First-principles data

At the PBEsol level, SnHgCu2Te4 (#82) shows a lattice constant a of 6.172 Å, a lattice constant c of 12.36 Å, a density of 6.751 g/cm³ and a mean distance to the nearest neighbour of 2.609 Å. When SnHgCu2Te4 (stannite, I-42m) is measured, the density is 6.76 g/cm³ (300 K, X-ray).

At the HSE06 level, Ru2ScBa3O9 (#164) shows a magnetic moment of 0.1 μB/atom.

At the PBEsol level, Bi2TeO6 (#64) (under biaxial strain of -2% in the (100) plane) shows an energy relative to the unstrained cell of 8.286 meV/atom and a mean in-plane stress, positive in tension of -4.727 GPa.

At the PBEsol level, wurtzite CdTe (#186) shows an electron effective mass of 0.06 m_e. In experiments on CdTe (F-43m), the electron mass is 0.1 m_e (298 K).

According to MS2, Na2ZnSiSe4 (I-4) (at 2 GPa) has a theoretical smallest direct gap of 2.935 eV.

At the vdW-DF2 level, AlLiCu4 (#12) (uniaxial strain ∥ [001]: -1%) shows a volume of 13 Å³/atom.

At the SevenNet-l3i5+D3(BJ) (machine-learned potential) level, In2SeS (#187) (under biaxial strain of +1% in the (0001) plane) shows a volume of 28 Å³/atom.

At the HSE06 level, NbMnSr2O6 (#225) (initial space group: Fm-3m) shows a largest spin moment on one atom of 3.800 μB.